Mn diffusion along the Σ17 (410)[001] symmetric tilt grain boundary in fcc Cu | RPBE (remark: the same calculation in r2SCAN missed its lab check) | migration energy of the Mn–vacancy pair on Cu sites along [001] 0.80 eV | migration energy of the Mn–vacancy pair on Cu sites along [1$\bar{4}$0] 1.24 eV